HfTi3Se8 (P1) / HSE06 / cell volume per atom 20.7 Å³/atom
Ba₂Ir₂SnSi (P4mm), Sb dopant on a Sn site, 1 in 4 / LDA (remark: doubtful: it includes the strain energy of another functional's geometry) / substitutional energy 0.24 eV
VMn₃Te₈, Ga dopant on a Mn site in a sheet, 1 in 9 / r2SCAN / DOS within ~0.4 eV of EF 0.405 states/eV per atom / spin polarisation of the electronic states near the Fermi level 60.51 % / largest single-site spin moment (m_max) 3.618 μ_B
Cs₂YbCl₄ (I4/mmm), (100) surface plane, 5.3 Å film / HSE06 (remark: doubtful) / computed VBM–CBM gap 2.80 eV
Ba₂Mg₃Al (R3̄m), Sn dopant on an Al site, 1 in 4 / HSE06 / DOS within ~0.4 eV of EF 0.635 states/eV per atom
NiAg₂Cu₄ (R3m), (112̄0) surface plane, 5.3 Å film / r2SCAN+rVV10 / DOS within ~0.2 eV of EF 0.443 states/eV per atom / spin polarisation of the electronic states near the Fermi level -19.37 % / largest single-site spin moment (m_max) 0.735 μ_B
MgCrF₆ (R3̄) / SCAN+rVV10 / computed energy gap between occupied and unoccupied states 0.739 eV
BaAu₂Sn (R3̄m), (112̄0) surface plane, 11.9 Å film / rMS-RPBEl (remark: doubtful: it includes the strain energy of another functional's geometry) / E_surf 0.50 J/m²
BaCa₂Br₆ (P3̄1m), (112̄0) surface plane, 14.7 Å film / vdW-DF2 / CBM depth below vacuum 3.26 eV
MnCo₄ (I4/m), (110) surface plane, 11.6 Å film / r2SCAN+rVV10 / E_surf 2.82 J/m²
W₇Ni₆ (R3̄m), (101̄1) surface plane, 4.1 Å film / PBEsol / DOS within ~0.2 eV of EF 1.229 states/eV per atom
ordered Zr₀.₅Ti₀.₅Pd₃ (P6₃/mmc) / HSE06 / heat of formation -0.88 eV atom⁻¹
KAuO2 (Cmcm), (100) surface, 4.3 Å film / HSE06 / ionization energy 4.46 eV
KNa2VO4 (I-42m), (100) surface, 11.5 Å film / r2SCAN+rVV10 / ionization energy 6.56 eV
CsThS₂F (P2₁/m), (010) surface plane, 4.2 Å film / HSE12 / ionization energy 5.66 eV
ordered Cs₀.₂Rb₀.₈I (R3̄m) / PET-OMat-S (machine-learned potential) / lowest zone-center optical phonon frequency (negative if imaginary) 20.40 cm^-1
RuPt₃ (P4/mmm), (110) surface plane, 9.7 Å film / r2SCAN+SOC / E_surf 2.37 J/m²
ordered PtS₀.₈Se₁.₂ (P3m1), neutral Se-on-Pt antisite (site 2 of 5), 60-atom cell, from the pure elements / N12 (remark: doubtful: it includes the strain energy of another functional's geometry) / defect formation energy 1.86 eV
Zr₂ScRhCu₂Al₃ (Amm2) / PBEsol / ΔH_mix relative to Zr₃RhCu₂Al₃ (P6̄2m) and Sc₃RhCu₂Al₃ (P6̄2m) 5.494 meV/atom
ordered NbAs₀.₂₅P₀.₇₅ (Pc), neutral Nb vacancy (next to 2 As and 4 P), 32-atom cell / HSE06 (remark: doubtful) / computed energy gap between occupied and unoccupied states 0.000 eV
YbBi₂O₄I (P4/mmm), neutral Yb vacancy, 32-atom cell / PBEsol / DOS within ~0.4 eV of EF 1.410 states/eV per atom
δ′-SrSiO3 (P21/c), B substituting for Si (site 1 of 2), 1 in 8 / HSE06 / unit cell dimension a 7.477 Å / lattice parameter b 6.041 Å / c-axis lattice parameter 13.49 Å / doped-site bond distance d_avg, averaged over the 4 nearest neighbours 1.473 Å / per-atom volume change ΔV/V0 -1.697 %
W2Al (P-3m1), (11-20) surface, 6.6 Å film / HSE06 / electron work function 4.89 eV
HfCo₅ (F4̄3m) / MGGAC / DOS within ~0.4 eV of EF 0.886 states/eV per atom / spin polarisation of the electronic states near the Fermi level -56.01 % / largest single-site spin moment (m_max) 1.888 μ_B